Compound, System, Theory, d_C-H [Å], d_C-O [Å], Height relative to the topmost heavy atom of the surface before adsorption [Å]
"Ge(100)-p(2×2) (clean, buckled dimers)", "C atom (bonded to 3 H and O) of intact adsorbed SiMe3(OMe), surface concentration Γ = 0.78 nm⁻²", r2SCAN+rVV10, 1.09, 1.45, 1.1